[r2SCAN-D4//ωB97X-D3(BJ)] gas-phase ion-pair formation e⁻ + Ta(NEt)Cl3 → Ta(NEt)Cl2⁺ + Cl⁻ + e⁻ (remark: not checked against measurements): thermodynamic threshold energy at 0 K = 9.10 eV